We ran r²SCAN on AuSi₄Sb₂ [No. 12] ((001) in-plane biaxial strain of -1%) and found that its density of states within about 0.2 eV of the Fermi level is 0.271 states/eV per atom, its energy relative to the unstrained cell is 2.278 meV/atom and its mean in-plane stress, positive in tension is -1.697 GPa.

When VW3 [Immm] (-2.4% biaxial strain in the (010) plane) is calculated with AM05, the density of states within about 0.2 eV of the Fermi level is 0.410 states/eV per atom and the mean Fermi velocity is 7.162 10⁵ m/s.

We ran BEEF-vdW on NbGe [No. 71] (under uniaxial strain of +1.5% in the [100] direction) and found that its density of states within about 0.2 eV of the Fermi level is 0.300 states/eV per atom and its mean Fermi velocity is 3.281 10⁵ m/s.

We ran WC on Ru₇Pt [No. 42] and found that its density of states within about 0.2 eV of the Fermi level is 0.863 states/eV per atom.

We ran PBEsol on BaCu4Se3 [Cmcm] (+3% biaxial strain in the (100) plane) and found that its density of states within about 0.4 eV of the Fermi level is 0.118 states/eV per atom, its energy relative to the unstrained cell is 10.33 meV/atom and its mean in-plane stress, positive in tension is 2.798 GPa.

We ran PBEsol on Cd₂Mn₂SeTe₃ [No. 156] and found that its largest spin moment on one atom is 4.211 μB.

When AgZnGaS₃ [No. 8] ((001) in-plane biaxial strain of +2%) is calculated with PBEsol, the volume is 20.7 Å³ per atom.

When MnCo₂Ga₃ [No. 123] is calculated with HSEsol (remark: doubtful: the run may have ended in a false, metastable or unconverged electronic or spin state), the net moment is 0.60 μB per atom.

We ran PBEsol on Ni₂AuSn [No. 216] and found that its volume is 14.6 Å³ per atom.

We ran PET-OMat-S (machine-learned potential) on In2Si [Fm-3m] and found that its lowest optical phonon at the zone centre (negative if imaginary) is 99.87 cm⁻¹.

We ran HSE06 on VHf₃S₇Se [No. 156] and found that its largest spin moment on one atom is 1.228 μB.

When In₂AlPAs₂ [No. 156] (pressurized to 6 GPa) is calculated with PBEsol, the volume is 23.5 Å³ per atom.

We ran HSE06 on Au₂BiSe [No. 166] (remark: without LO-TO splitting) and found that its top optical phonon is 122 cm⁻¹.

When Cd₂Zn₃STe₄ [No. 160] is calculated with PBEsol, the shear modulus (Hill average) is 18.19 GPa, the Young's modulus (Hill average) is 48.47 GPa, the elastic constant C11 is 72.31 GPa, the elastic constant C12 is 34.61 GPa, the elastic constant C13 is 32.24 GPa and the elastic constant C33 is 92.60 GPa.

When Ti₃V₃MoCo [No. 69] is calculated with HSE06 (remark: doubtful: it includes the strain energy of another functional's geometry), the energy relative to the R-3 order is 8.973 meV/atom.

We ran r²SCAN on Ru₃Al₂Si [No. 65] and found that its energy of formation is -0.77 eV per atom.

We ran LDA on GaAlSbAs [No. 25] and found that its volume is 25.3 Å³ per atom.

We ran HISS on Co₂ZnGa [No. 139] and found that its net moment is 0.00 μB per atom.

When Ti₇Te [No. 225] is calculated with r²SCAN, the volume is 17.5 Å³ per atom.

When Ti3Cr3CN5 [P3m1] is calculated with r²SCAN, the volume is 9.4 Å³ per atom.

When FeRu₃Al₁₂ [No. 38] ((001) in-plane biaxial strain of -2.25%) is calculated with r²SCAN, the volume is 16.2 Å³ per atom.

When VPt3Se6Te2 [P3m1] (+2% uniaxial strain along [11-20], other dimensions held) is calculated with rev-vdW-DF2 (remark: doubtful: the cells may differ in a second way, such as a distortion that only some of them made, so their differences needn't come from the stated change), the density of states within about 0.4 eV of the Fermi level is 0.482 states/eV per atom.

When YScO₄ [No. 8] (biaxially strained by +1% in the (001) plane, cell otherwise fixed) is calculated with DD-r2SCANH, the calculated smallest direct gap is 6.268 eV.

When SiGe₄ [No. 166] ((112̄0) in-plane biaxial strain of -1%) is calculated with HSE06, the volume is 21.9 Å³ per atom.